Calculated properties

* V₃S₂ (space group No. 139), at 6 GPa: BEEF-vdW DOS within ~0.2 eV of EF 0.693 states/eV per atom
* Ga4AlN4As (space group I-4m2), at 20 GPa: r²SCAN DOS within ~0.2 eV of EF 0.059 states/eV per atom
* Ba₂AuP (space group No. 166): GGA-PBEsol (remark: doubtful) static dielectric constant 20.1
* GaBNAs (space group P-6m2): rMGGAC orientationally averaged effective hole mass (harmonic average) 0.223 m_0